Simulation summary

compound & symmetry & system & method & remark & result \\
\hline
amorphous In-Ga oxide (In:Ga = 1:5) & - & Ga atom (bonded to 4 O; 2.86 Å from the defect) at interstitial H (charge +1; as a hydroxyl; nearest metals Ga at 2.3 Å, In at 2.4 Å, Ga at 2.5 Å, In at 2.7 Å and Ga at 2.8 Å) & r2SCAN & not checked against measurements; a learned potential made the glass; without the cell's charged background, about 0.2 eV higher per unit of positive charge; with the core hole its sign may differ & initial-state Ga 1s core-level binding energy shift relative to the Ga average in the defect-free film 0.80 eV; Ga 1s binding energy shift in the initial-state approximation, relative to the same atom without the defect 0.17 eV \\
nickel disilicide & No. 225 & W randomly substituted for Ni, 17% of Ni sites, equivalent to 5.8 per 100 total lattice sites & PBEsol & - & theoretical density 5.60 g/cc; (V − V$_{perfect}$)/V$_{perfect}$ at equal number of lattice sites (uncertainty ≥ 0.5 pp) 3.5 % \\
ferroelectric o-phase (Pca21) ZrO$_2$ (001) layer between two grounded Ta (110) contacts & - & film thickness 8 cation planes, BCC Ta electrodes strained to the film, sharp interfaces, single domain, cubic fluorite reference for P & TASK on r2SCAN+rVV10 geometries & not checked against measurements & out-of-plane electric field E$_{film}$ (negative if opposed to the polarization P) 3.0 MV/cm \\
reactant complex of the gas-phase protolysis Ir(acac)(cod) + HN(CH3)2 → Ir(N(CH3)2)(cod) + Hacac & - & singlet; Hacac: acetylacetone (enol), acac: acetylacetonate, cod: 1,5-cyclooctadiene & r2SCAN-D4//ωB97X-D3(BJ) & not checked against measurements & enthalpy relative to the separated reactants at 298 K -19.4 kJ/mol \\
H_i in a-In-Ga-Zn-O (In:Ga:Zn = 5:1:6) & - & - & HSE06 + transition-state theory with r2SCAN prefactors & a learned potential made the glass; the activation energy is too high, to judge by measurements & σ(E$_a$) of the defect diffusivity across samples, q = +1, T = 100–400 °C 0.14 eV \\
cubic gallium phosphide & - & Br$_{i}$ diffusion, path: the lowest for long-range travel, charge +1 & HSE06 & not checked against measurements & diffusion barrier 1.04 eV; migration volume (positive if pressure raises the barrier) 4.4 Å3; dE_m/dε for in-plane biaxial strain, (001) plane (ε > 0 in tension, min. over orientations) -81 meV/%; biaxial strain sensitivity of the activation energy for migration, (001) plane, tension positive, signed maximum over orientations 78 meV/%; (∂E$_m$/∂ε)_min over orientations, uniaxial stress along [110], tension positive -41 meV/%; maximum strain derivative of the migration barrier over orientations, uniaxial stress along [110] (tensile strain positive) 48 meV/% \\
unsupported (110) slab of rutile TiO$_2$ (space group P42/mnm) containing 6 cation layers & - & 1 Hf (on Ti) per 38 Å² 2×1 cell, clean faces, dopants in the first cation layer & PBEsol on r2SCAN+rVV10 geometries & the same calculation in r2SCAN+rVV10 missed its lab check & segregation energy from the film's middle (negative if favorable) 0.100 eV per Hf \\
gaseous Pt(MeCp)Me2(NH2) & - & name: amidodimethyl(methylcyclopentadienyl)platinum & ωB97M-V//ωB97X-D3(BJ) & - & change in cation energy upon geometry optimization from the neutral structure -1.15 eV \\
Fe_Ti–V_O defect complex at the 180° (110) domain wall in tetragonal PbTiO$_3$ & - & with the a and b lattice parameters set to those of SrTiO$_3$, net charge +1, defect at (0.5, 0.5, 0.5) and (0.5, 0.5, 0) in non-polar parent-cell coordinates, 91 Å² wall area per defect & r2SCAN on r2SCAN+rVV10 geometries & not checked against measurements & domain-wall motion barrier without the defect, for the same wall area 0.353 eV \\
splitting of Si(OH)F$_2$-OSi(OH)$_3$ (model cluster for SiO$_2$) at its Si–O bond by aqueous HF with two etchant molecules taking part & - & associative mechanism, 3 additional explicit waters, preformed etchant complex at 1 mol/L & ωB97M-V/SMD//B3LYP-D4 & this method missed its lab check & ΔE$_{el}$(separated reactants → reactant complex) -55.1 kJ/mol; TS1 electronic energy relative to the free reactants (Si-F bond forms) -39.3 kJ/mol; electronic energy ΔE of the first intermediate (an adduct) with the separated reactants as zero -65.1 kJ/mol; electronic energy ΔE of the second TS (transfer of 3 H) measured from the separated reactants -54.1 kJ/mol; electronic energy of the second intermediate (adduct) relative to the isolated reactants -66.1 kJ/mol; E$_{rel}$(TS3) vs. separated reactants, Si-F forming, one H transferred -55.7 kJ/mol \\
Si$_{0.5}$Ge$_{0.5}$(100)(2×1) surface with one chlorine atom bonded to each end of every dimer & - & surface Si atom (bonded to Si and 2 Ge, and to O of the adsorbate; 4.6 Å below the adsorbate-free surface's top heavy atom) beside reacted O3 (split into 2 × O (on Si) and O (on Ge and Si)), at a coverage of 0.82/nm² & r2SCAN ΔSCF on r2SCAN+rVV10 geometries & one random arrangement of the alloy; other products may be lower & Si 2p3/2 core ionization energy (relative to the vacuum level of the surface with no adsorbate, calibrated using one experimental peak) 106.19 eV; Si 2p3/2 core-level shift with respect to the substrate line 0.88 eV; initial-state component of the Si 2p3/2 binding energy shift with respect to the substrate line 0.55 eV; final-state component of the Si 2p3/2 CLS (referenced to the substrate line) 0.33 eV \\
reaction AlCl3* → AlCl2* + Cl* on Al-terminated θ-CuAl2(001) precovered with 3.8 (Cp) per nm² & - & cell cross-section 1.83 nm^2 & harmonic transition-state theory on RPBE//rev-vdW-DF2 & the surface itself rearranges; the layer rearranges into a higher form than its reference, and a lower one may exist; the search may have missed a lower arrangement of the layer; only an estimate, as no saddle converged; may be too fast, as any rise to the separated fragments isn't counted & log10(k$_f$/s⁻¹) at 200 °C -11.3; log10(k$_f$/s⁻¹) at 300 °C -7.3; log10(k$_f$/s⁻¹) at 400 °C -4.5 \\
HZO & No. 7 & point defect Rh$_{Hf}$, total magnetization (μB): 1 for q = 0, 0 for q = -1 & HISS & the host also self-traps holes; such values missed their lab check & vertical photoluminescence energy for hole capture at charge -1 1.31 eV; optical ionization energy (vertical) for hole detrapping from charge 0 3.26 eV \\
N vacancy plus H close to the interface between Al$_2$SiO$_5$ and the (0001) face of GaN & - & 0.8 Å from the Al$_2$SiO$_5$/N-face GaN(000$\bar{1}$) interface (interface 2), on the GaN side & HSE06 & one site in one model; a metastable level; the passivant doesn't stay bonded at the defect; includes a wider rearrangement of the stack; its depth differs with its charge; this method missed its lab check & ε(+2/+1) − E$_{VBM}$, GaN 3.14 eV \\
bixbyite indium oxide & No. 206 & Ga$_{In}$–Mo$_{In}$, charge +1, spin 1, on the In site with 6 O at a mean 2.18 Å and the In site with 6 O at a mean 2.19 Å, about C1 symmetry, nucleus: In with 6 O at 2.12 to 2.25 Å, 3.32 Å from the atom with the most spin & DD-PBE0 on HSE06 geometries & - & indium-115 quadrupole coupling constant eQV_zz/h 132 MHz; Voronoi spin population of the atom 0.009 electrons \\
cassiterite (tin dioxide) & - & point defect Cd$_{Sn}$, total magnetization (μB): 2 for q = 0, 1 for q = -1 & DD-r2SCAN & - & ΔQ (0/-1) 1.33 amu^½ Å; largest single-atom relaxation between charge states 0 and -1 0.08 Å \\